Calculated properties

transition-state theory on optB88-vdW//r²SCAN+rVV10 run on amorphous Si3N4 with 4.3 NH2 and 4.3 NH per nm², reaction N-H* + MoCp2H2 → N-MoH(C5H5)2* + H2 (MoCp2H2 = bis(cyclopentadienyl)dihydridomolybdenum) at a full inhibitor layer of acetic acid (bound by AcOH + NH2* → C2H3O2* + NH3; 4.3 per nm²), less one molecule per cell,, 1.16 nm² cell, gas at 10 Pa (remark: not checked against measurements; a structure isn't fully relaxed; from a constrained structure, not a true saddle; its edge-sharing tetrahedra may be unusually reactive; one patch of a glass that a learned potential made; the slab has a lower form; with estimated vibrations) finished: common logarithm of the net per-site reaction rate in s⁻¹ at 150 °C, competition from other reactions ignored = -27.8, common logarithm of the net per-site reaction rate in s⁻¹ at 250 °C, competition from other reactions ignored = -22.8, common logarithm of the net per-site reaction rate in s⁻¹ at 350 °C, competition from other reactions ignored = -19.4
transition-state theory on r²SCAN+rVV10 run on bare Cu(111) slab, reaction SiH(NMe2)3 → Si(NMe2)3* + H* (SiH(NMe2)3 = tris(dimethylamino)silane) at a full inhibitor layer of butanethiol (bound by BuSH → C4H9S* + ½ H2; 6.1 per nm²), 1.48 nm² cell, gas at 10 Pa (remark: not checked against measurements; a structure isn't fully relaxed; a surface atom is drawn up, over an unknown barrier; from a constrained structure, not a true saddle; its electronic state is in doubt; the final products' energy is unknown; with estimated vibrations) finished: common logarithm of the net per-site reaction rate in s⁻¹ at 150 °C, competition from other reactions ignored = -46.0, common logarithm of the net per-site reaction rate in s⁻¹ at 250 °C, competition from other reactions ignored = -37.7, common logarithm of the net per-site reaction rate in s⁻¹ at 350 °C, competition from other reactions ignored = -32.0
rev-vdW-DF2//r²SCAN+rVV10 run on bare W(110) slab, H2 adsorbed on a full inhibitor layer of HCOOH (bound by HCOOH → CHO2* + ½ H2; 7.4 per nm²), 1.48 nm² cell (remark: r2SCAN+rVV10 missed its lab check on layers' densities and losses) finished: energy of molecular adsorption, with negative values meaning bound = -0.09 eV
rev-vdW-DF2//r²SCAN+rVV10 run on amorphous Al2O3 with a surface F density of 7.2 nm⁻², reaction Hf(NEtMe)4 → Hf(NEtMe)3* + NEtMe* (Hf(NEtMe)4 = tetrakis(ethylmethylamido)hafnium), 2.22 nm² cell (remark: not checked against measurements; one patch of a glass that a learned potential made; the slab has a lower form) finished: reaction energy to the adsorbed products relative to the separated reactants (annealed surface) = -3.52 eV
transition-state theory on HSE06-D3(BJ)//r²SCAN+rVV10 run on amorphous SiO2 with 4.1 OH per nm², reaction O-H* + MoO2Cl2 → O-MoO2Cl* + HCl at a full inhibitor layer of (dimethylamino)dimethyl(octyl)silane (bound by SiMe2(nOct)(NMe2) + H* → SiC10H23* + C2H7N; 2.8 per nm²), less one molecule per cell,, 1.45 nm² cell, gas at 10 Pa (remark: not checked against measurements; one patch of a glass that a learned potential made; the reference layer relaxed to a lower form; the slab has a lower form; with estimated vibrations) finished: common logarithm of the net per-site reaction rate in s⁻¹ at 250 °C, competition from other reactions ignored = -3.0, common logarithm of the net per-site reaction rate in s⁻¹ at 400 °C, competition from other reactions ignored = -2.6, common logarithm of the net per-site reaction rate in s⁻¹ at 550 °C, competition from other reactions ignored = -2.3
transition-state theory on HSE06-D3(BJ)//r²SCAN+rVV10 run on amorphous HfO2 with 6.7 OH per 100 Å² of surface, reaction [C4H7O2]* + Hf(NMe2)4 → NMe2* + [C4H7O2]Hf(NMe2)3* (Hf(NMe2)4 = tetrakis(dimethylamido)hafnium) at a full inhibitor layer of butanoic acid (bound by nPrCOOH + OH* → C4H7O2* + H2O; 5.0 per nm²), 1.19 nm² cell, gas at 10 Pa (remark: not checked against measurements; from a constrained structure, not a true saddle; one patch of a glass that a learned potential made; the final products' energy is unknown; with estimated vibrations) finished: common logarithm of the net per-site reaction rate in s⁻¹ at 150 °C, competition from other reactions ignored = -43.8, common logarithm of the net per-site reaction rate in s⁻¹ at 250 °C, competition from other reactions ignored = -36.9, common logarithm of the net per-site reaction rate in s⁻¹ at 350 °C, competition from other reactions ignored = -32.2
HSE06-D3(BJ)//r²SCAN+rVV10 run on amorphous MoO3 with 4.1 OH per nm² (a model of molybdenum's native oxide), carrying the product of Ru(PhEt)(Et-chd) → Ru(PhEt)* + Et-chd, reaction Ru(PhEt)* + H2 → RuH(PhEt)* + H* (with that H on an atom that held the fragment), 1.46 nm² cell (remark: not checked against measurements; a lower path may exist; from a constrained structure, not a true saddle; one patch of a glass that a learned potential made; the precursor's own reaction is doubtful) finished: TS energy relative to separated reactants = 0.30 eV
transition-state theory on rev-vdW-DF2//r²SCAN+rVV10 run on amorphous TiO2 with 4.1 OH per nm², carrying the product of O-H* + Ru(chd)(CO)3 → O-Ru(CO)3(chd·H)*, reaction Ru(CO)3(chd·H)* + H2 → RuH(CO)3* + chd·H2, 1.46 nm² cell, gas at 10 Pa (remark: not checked against measurements; one patch of a glass that a learned potential made) finished: common logarithm of the net per-site reaction rate in s⁻¹ at 150 °C, competition from other reactions ignored = -9.8, common logarithm of the net per-site reaction rate in s⁻¹ at 250 °C, competition from other reactions ignored = -7.3, common logarithm of the net per-site reaction rate in s⁻¹ at 350 °C, competition from other reactions ignored = -5.6, common logarithm of the net per-site reaction rate in s⁻¹ at 450 °C, competition from other reactions ignored = -4.3